According to r2SCAN ΔSCF on r2SCAN+rVV10 geometries, a surface O atom (bonded to 3 Hf, and to Hf of the adsorbate; 1.3 Å below the adsorbate-free surface's top heavy atom) beside the adsorbed product of the step O-Hf(NMe2)3* + O → O-Hf(NMe2)2(NMeCH2)* + OH (earlier: Hf(NMe2)4 binds at O-H and loses NMe2 as HNMe2) on hydroxylated monoclinic HfO2(-111), with 2.3 terminal OH and 2.3 bridging OH per nm² (coverage 0.76 per nm²) (remark: its lab check passed, but had no case like this; the product may have lower forms) has an O 1s core ionization energy (relative to the vacuum level of the surface with no adsorbate, calibrated using one experimental peak) of 535.10 eV, an oxygen 1s core-electron binding energy shift (ΔCEBE) from the same level in the substrate of -0.11 eV, an O 1s initial-state shift vs. the substrate line of -0.09 eV and a final-state component of the O 1s CLS (referenced to the substrate line) of -0.02 eV. At the PBEsol ΔSCF on r2SCAN+rVV10 geometries level, an F atom (bonded to B, and to Ta of the surface; one of 2 alike) of intact adsorbed BF3 on clean, distorted cubic TaN(100) surface (θ = 0.65 nm⁻²) (remark: not checked against measurements; the thin slab distorts; the surface is metastable, as it has a lower form; the slab is probably too thin, so it may be 0.4 eV off) shows a BE(F 1s) + Φ(adsorbate-free surface) − BE(F 1s, F bonded to B in BF<sub>3</sub> gas) of -4.36 eV.